Calculated properties

| Formula | Symmetry | Functional | Colour CIELAB (L*) | Colour CIELAB (a*) | Colour CIELAB (b*) | Colour CIELAB (C*) |
|---|---|---|---|---|---|---|
| orthorhombic LaPdAg | Pnma | DFT-r2SCAN | 73 | 0.00 | 4 | 5 |
| AgAu7In2Bi2 | C2/m | DFT-r2SCAN | 92 | -2 | 7 | 7 |
| monoclinic TiIrZn2 | P2_1/m | DFT-r2SCAN | 76 | 2 | 1 | 2 |
| tetragonal TaNb2B2 | P4/mbm | DFT-r2SCAN | 78 | -1 | 2 | 2 |
| ScNbRu2 | Fm-3m | DFT-r2SCAN | 79 | 2 | 0.00 | 2 |
| tetragonal YSc2Ru3 | P4/mmm | DFT-r2SCAN | 71 | -6 | 4 | 7 |
| TaIrZn | P-62m | DFT-r2SCAN | 77 | 1 | -5 | 5 |
| tetragonal ThGeSe | I4/mmm | DFT-r2SCAN | 65 | -1 | -6 | 6 |
| tetragonal AuSn3 | I4/mmm | DFT-r2SCAN | 94 | -1 | 0.00 | 1 |
| monoclinic Y6SiAs2Se3 | C2/m | DFT-r2SCAN | 59 | 1 | -3 | 3 |
| orthorhombic La8ZnAl2 | Immm | DFT-r2SCAN | 86 | -1 | 1 | 2 |
| CuTaNbS4 | P3m1 | r²SCAN+rVV10 | 65 | 2 | 0.00 | 2 |